r²SCAN run on an extra Ru atom in amorphous Zr2Al2O7, charge -1, mean over cells' lowest sites (remark: a learned potential made the glass) finished: atoms-in-molecules (AIM) charge on Ru = -0.24 e, total spin magnetic moment = 1 Bohr magnetons
r2SCAN+rVV10 run on clean silicon (001) 2×1 surface with one phosphorus atom just beneath the site, reaction Si2H6(g) → Si2H5* + H* (dissociative adsorption) at the two atoms of one dimer (bare Si and bare Si), surface cell area 2.36 nm² finished: interatomic distance of the newly created Si-Si bond in the reaction product = 2.34 Å, d(H-Si) of the new bond, product = 1.49 Å
r2SCAN+rVV10 run on Cl-exchanged Si(111):H (one H per top Si atom) with 7.8 H per nm² converted to Cl, reaction H(surface) + HCl(g) → Cl(surface) + H2(g), surface unit cell of 1.15 nm² (remark: this method missed its lab check on metals) finished: integral reaction energy at this coverage, averaged from zero coverage = -0.81 eV, average reaction energy from 5.2 per nm² to this coverage = -0.75 eV
r²SCAN run on amorphous ternary oxide containing gallium and zinc in a mole ratio of 1 to 1, Ga atom (with a share of the trapped electrons; neighbours O at 1.88, 1.88 and 1.92 Å; nearest metal Ga at 2.48 Å; 4.72 Å from the defect) at an O vacancy holding one H (charge -1; as H on metal; the missing O was bonded to 2 Ga and 1 Zn; nearest metals Ga at 1.9 Å, Zn at 1.9 Å, Ga at 2.4 Å, Zn at 3.2 Å and Ga at 3.3 Å) (remark: a learned potential made the glass; metals trap two of the electrons, and in HSE06 such forms are almost never as stable as charge +1) finished: number of s electrons gained within the atom's sphere on introducing the defect = 0.10
r²SCAN run on low-density amorphous InGaZnO4 (5.53 g/cm³), Ga atom (bonded to 4 O; to 5 O without the defect; 2.35 Å from the defect) at an O vacancy (charge +2; the missing O was bonded to 3 Ga and 1 Zn; nearest metals Ga at 2.1 Å, Zn at 2.3 Å, Ga at 2.4 Å, Ga at 2.4 Å and Ga at 3.1 Å) (remark: not checked against measurements; a learned potential made the glass; without the cell's charged background, about 0.2 eV higher per unit of positive charge; with the core hole its sign may differ) finished: initial-state Ga 1s core-level binding energy shift relative to the Ga average in the defect-free film = 0.06 eV, ΔE_B(Ga 1s, initial state) with respect to the same site in the defect-free cell = 0.52 eV
r2SCAN+rVV10 run on methylated amorphous SiO2 with 2.8 Si-CH3/nm² and 1.4 OH/nm² (model of SiOCH), RuO4 adsorbed on a full inhibitor layer of HCOOH (bound by HCOOH + OH* → CHO2* + H2O; 1.4 per nm²), less one molecule per cell,, 1.45 nm² surface unit cell (remark: not checked against measurements; one patch of a glass that a learned potential made; the slab may have a lower form) finished: non-dissociative adsorption energy (negative if bound) = -0.58 eV
r2SCAN with HSE06 band edges run on HfO4Zr (No. 2), interstitial Fe atom (Fe_i), ordered alloy, at the chemical-potential limit that minimizes the defect formation energy, μ_Fe = 0 eV referenced to the element (remark: a lower state may be missing; not checked against measurements) finished: defect formation energy at the valence band maximum (q = +3) = -5.66 eV, defect formation energy at the valence band maximum (q = +2) = -3.55 eV, defect formation energy at the valence band maximum (q = +1) = -0.36 eV, defect formation energy at the valence band maximum (q = 0) = 3.83 eV, defect formation energy at the valence band maximum (q = -1) = 8.36 eV, defect formation energy at the valence band maximum (q = -2) = 13.54 eV
LAK run on C_O substitution in the TaN(001)/amorphous HfO2/TaN(001) sandwich, interface 1, 2.1 Å from the electrode's outermost plane, site bonded to 3 Hf and 1 Ta, 8.0×10¹³ /cm² (remark: one site in one model; not checked against measurements) finished: energy of formation with respect to graphite and isolated O2 molecules, with the Fermi level set by the electrode = 5.17 eV
PBEsol on r2SCAN geometries run on added Ag atom in a-Ti42C17N41, initially placed in the largest voids and relaxed, averaged over sites (remark: not checked against measurements; a learned potential made the glass; the glass settled further at some sites) finished: solution energy relative to bulk Ag = 1.25 eV
scalar-relativistic r2SCAN run on isolated neutral Nb–Re atom pair, lowest state found, impact parameter b = 0, vs. E_cm (remark: not checked against measurements; lacks spin-orbit coupling, which matters here) finished: minimum internuclear distance at a collision energy of 1 eV = 1.642 Å, minimum internuclear distance at a collision energy of 3 eV = 1.600 Å, minimum internuclear distance at a collision energy of 10 eV = 1.503 Å, minimum internuclear distance at a collision energy of 30 eV = 1.358 Å, minimum internuclear distance at a collision energy of 100 eV = 1.149 Å
r2SCAN+rVV10 with PBEsol's Born charges and ε∞ run on rutile TiO2 with 1 Al for Ti and 1 Ta for Ti in 8 formula units, lowest arrangement found, (110) film clamped to the lattice of IrO2, space group Cm, the ideal rutile cell's axes a ≤ b, single domain at 0 K and fixed strain (remark: this method missed its lab check; for one orientation of the dopants; the cell is polar, so this may be a frozen ferroelectric's response; undoped rutile TiO2 comes out much too soft) finished: lowest principal static dielectric constant = 79.2, median eigenvalue of the static permittivity tensor ε_s = 226, largest principal static dielectric constant = 237
PBEsol on r2SCAN geometries run on added W atom in a-Ni60Nb40, initially placed in the largest voids and relaxed, averaged over sites (remark: the same calculation in r2SCAN missed its lab check; a learned potential made the glass; other atoms move most in some hops; single hops understate the barrier to diffusion) finished: smallest single-jump activation barrier = 1.67 eV